compound  functional  remark  result
oxygen interstitial in low-density a-InGaZnO₄ with a density of 5.24 g cm⁻³  HSE06 (relaxed in HSE06)  a learned potential made the glass; not checked against measurements; it may sooner change its charge at most sites; a lower hop is often missed  standard deviation over sites of the lowest single-hop barrier (charge 0, the O-O bond passes to another pair of O) 0.27 eV
interstitial H in amorphous In-Ga-Mg oxide (In:Ga:Mg = 1:1:1)  r2SCAN  a learned potential made the glass; not checked against measurements  standard deviation over sites of the lowest single-hop barrier for proton transfer to another O, charge +1 0.29 eV
oxygen vacancy in amorphous indium–tin oxide (In:Sn atomic ratio 9:1)  HISS  a learned potential made the glass; not checked against measurements  σ over sites of the lowest single-hop barrier for vacancy migration, charge +2 0.31 eV
interstitial F in amorphous In-Ga-Zn-O with an In:Ga:Zn atomic ratio of 10:1:1  HISS  a learned potential made the glass; not checked against measurements; a lower hop is often missed; one hop doesn't show how mobile it is; the sites that gave a value needn't be typical  standard deviation over sites of the lowest single-hop barrier for F migration, charge -1 0.54 eV
interstitial F in amorphous In-Ga-Zn-O with an In:Ga:Zn atomic ratio of 3:1:1  HSE06  a learned potential made the glass; not checked against measurements; a lower hop is often missed; one hop doesn't show how mobile it is  standard deviation over sites of the lowest single-hop barrier for F migration, charge -1 0.29 eV
H_O in a-InSbO (In:Sb = 5:1)  HISS  a learned potential made the glass; not checked against measurements; in r2SCAN it would probably ionise first at some sites  standard deviation over sites of the lowest single-hop barrier, charge +1, from H on metal to a hydroxyl 0.64 eV; SD over sites of the lowest one-hop barrier, H moving among the metal atoms, q = +1 0.67 eV
oxygen vacancy in amorphous indium–niobium oxide (In:Nb atomic ratio 5:1)  r2SCAN  a learned potential made the glass; not checked against measurements  σ over sites of the lowest single-hop barrier for vacancy migration, charge +2 0.20 eV
interstitial O in amorphous In-Ga-Zn-O with an In:Ga:Zn atomic ratio of 4:1:1  HISS  a learned potential made the glass; not checked against measurements; it may sooner change its charge at most sites; a lower hop is often missed  standard deviation over sites of the lowest single-hop barrier (charge -2, the spare oxide ion moves on) 0.54 eV; standard deviation over sites of the lowest single-hop barrier (charge 0, the O-O bond passes to another pair of O) 0.19 eV
interstitial H in amorphous In-Al-Zn oxide (In:Al:Zn = 3:1:2)  HISS  a learned potential made the glass; not checked against measurements  standard deviation over sites of the lowest single-hop barrier for proton transfer to another O, charge +1 0.30 eV
F interstitial in amorphous In-Ga-O (In:Ga = 1:2)  r2SCAN  a learned potential made the glass; not checked against measurements; a lower hop is often missed; one hop doesn't show how mobile it is  standard deviation over sites of the lowest single-hop barrier for F migration, charge -1 0.41 eV
substitutional F at the O site in a-InGaZnO with In:Ga:Zn = 2:2:1  HSE06 (relaxed in HSE06)  a learned potential made the glass; not checked against measurements; a lower hop is often missed; one hop doesn't show how mobile it is  standard deviation over sites of the lowest single-hop barrier for F migration, charge +1 0.47 eV
interstitial Cl in amorphous In-Ga-Zn-O with an In:Ga:Zn atomic ratio of 5:1:6  DD-PBE0  a learned potential made the glass; not checked against measurements; a lower hop is often missed; one hop doesn't show how mobile it is  standard deviation over sites of the lowest single-hop barrier for Cl migration, charge -1 0.52 eV
interstitial H in amorphous In-Mg-Zn oxide (In:Mg:Zn = 3:1:2)  DD-PBE0  a learned potential made the glass; not checked against measurements  standard deviation over sites of the lowest single-hop barrier for proton transfer to another O, charge +1 0.23 eV
oxygen vacancy in amorphous indium–tungsten oxide (In:W atomic ratio 5:1)  DD-PBE0  a learned potential made the glass; not checked against measurements; only 12 of 24 sites gave a value; in r2SCAN it would probably ionise first at most sites; a larger cell would probably lower r2SCAN's barrier at some sites  σ over sites of the lowest single-hop barrier for vacancy migration, charge 0 0.76 eV
an O vacancy holding one H in amorphous Sn-Zn oxide (Sn:Zn = 1:2)  HSE06 (relaxed in HSE06)  a learned potential made the glass; not checked against measurements  standard deviation over sites of the lowest single-hop barrier, charge +1, from H on metal to a hydroxyl 0.21 eV; SD over sites of the lowest one-hop barrier, H moving among the metal atoms, q = +1 0.60 eV
an O vacancy holding two H in amorphous Ga-Zn oxide (Ga:Zn = 5:1)  DD-PBE0  a learned potential made the glass; not checked against measurements  site-to-site SD of min. single-hop barrier (2 metal-bound H → H₂, charge 0) 0.24 eV